First-principles data

We ran PET-MAD-S 1.6 (machine-learned potential) on the (110) surface of IrRhIn2 [Fm-3m] (11.3 Å film) and found that its surface energy per unit area is 1.31 J m⁻². We ran HSE06 on the (001) face of monoclinic RhPt2Bi4 [C2/m, #12] (12.1-Å-thick slab) and found that its E_vac − EF is 4.25 eV. We ran r²SCAN on the (10-10) face of hexagonal MgScGa [P-62m, #189] (6.0-Å-thick slab) and found that its surface energy per unit area is 1.46 J m⁻². When monoclinic AlGaGe2O7 [Cc, #9] is calculated with PBEsol, the volume is 11.8 Å³/atom. When tetragonal HfTiNbMn3 [I4/mmm, #139] is calculated with BEEF-vdW (remark: doubtful), the ΔEf is -0.20 eV per atom. We ran LDA on neutral v(Te) in monoclinic ZrTeSe4 [C2/m, #12] (36 atoms per supercell, pure elements as reference) (remark: doubtful: it includes the strain energy of another functional's geometry) and found that its energy of formation is 1.40 eV. When orthorhombic Sc2SiSe [Cmcm, #63] is calculated with LDA, the density of states N(E) averaged over approximately EF ± 0.2 eV is 0.492 states/eV per atom. When orthorhombic FeCu4Se2S2 [Fmm2, #42] is calculated with r²SCAN, the average distance from Se to its 5 nearest neighbors is 2.414 Å.